Computed values

amorphous SiO2 with a methylated surface, used as a model of SiOCH, having 2.8 Si-CH3 and 1.4 OH per square nanometer, tricarbonyl(trimethylenemethane)ruthenium adsorbed on a full inhibitor layer of (dimethylamino)dimethyl(3,3,3-trifluoropropyl)silane (bound by SiMe2(C2H4CF3)(NMe2) + H* → SiC5H10F3* + C2H7N; 0.7 per nm²), 1.45 nm² cell, gas at 10 Pa by transition-state theory on rev-vdW-DF2//r²SCAN+rVV10 (remark: not checked against measurements; one patch of a glass that a learned potential made; the slab may have a lower form; with estimated vibrations) => log₁₀ of the equilibrium fractional surface coverage of the undissociated molecule at 250 °C, reactions excluded -9.4